Simulation summary

formula & symmetry & system & functional & remark & result \\
\hline
perovskite bismuth indate & Pna2₁ & - & TPSSh & - & onset of strong absorption (10 per μm) 3.977 eV; reflectance at 589 nm 16.68 %; refractive index at 589 nm 2.381; extinction coefficient at 589 nm 0.000; refractive index at 193 nm 2.213; extinction coefficient at 193 nm 1.496 \\
(10-10)-oriented Mg₃La₃Au₂In surface & P-62m & 13.1 Å film & DFT (PBEsol) & - & surface energy 1.08 J/m2 \\
(0 1 0)-oriented Sr₂Ir₂CuSi₃ surface & Amm2 & 8.4 Å film & DFT-LDA & doubtful: it includes the strain energy of another functional's geometry & surface energy 1.64 J/m2 \\
FrRbSb3 & Fmmm & neutral Fr-on-Rb antisite, 30-atom cell, from the pure elements & PET-MAD-S 1.6 (machine-learned potential) & - & defect formation energy 0.21 eV \\
strontium stannate & Imma & substitutional Ag impurity at the Sn site, 25% Ag & MS-PBEl & - & net spin moment of the cell 0.917 μB; largest spin moment on one atom 0.322 μB \\
CsCl-type NpAs & Pm-3m & (110) surface, 9.7 Å film & DFT (r2SCAN) & - & net moment 1.99 μB/atom \\
antifluorite dicalcium stannide & - & substitutional As impurity at the Sn site, 1 in 8 & vdW-DF-C09 & doubtful: the moment doesn't fit the electron count, so bands are partly filled on this k-mesh & net spin moment of the cell 0.661 μB; largest spin moment on one atom 0.046 μB \\
CoAl3 & P42/mnm & (100) surface, 15.5 Å film & DFT (PBEsol) & - & surface energy 2.12 J/m2 \\
Ti₄C₂GeSn & P-6m2 & substitutional Mg impurity at the Sn site, 1 in 4 & hybrid DFT (HSE06) & doubtful & substitution energy 0.19 eV \\
LiCd2InTe4 & I-42m & Si substituting for In, 1 in 4 & PET-OMat-S (machine-learned potential) & - & substitution energy 1.45 eV \\
Pb₃Zr₂TiO₉ & P3m1 & neutral interstitial Li, 30-atom cell & r2SCAN+rVV10 & - & net spin moment of the cell 1 μB; largest spin moment on one atom 0.406 μB \\
NaCd2InS4 & I-42m & (100) surface, 12.1 Å film & DFT-LDA & - & electron affinity 4.61 eV \\